With rev-vdW-DF2, we obtain for the reaction Rh(PF3)* → Rh* + PF3* on Al/Rh-terminated RhAl(110) precovered with 11.9 Al per nm² (1.01 nm² cell) a d(Rh–P) at the transition state for the bond being cleaved of 3.00 Å, an abs(ν$_{imag}$) at the TS, rigid slab of 79 cm^-1, a net atomic Bader charges summed over the adsorbate in the transition state of -1.98 e and a zero-point energy correction to the forward activation energy of -0.04 eV.